DFT results

At the DFT-r2SCAN level, cubic TiVMn₂ (Fm3̄m) shows a Poisson ratio (ν) of 0.14, a bulk modulus B of 57.5 GPa and a Ranganathan–Ostoja-Starzewski anisotropy index of 1.3.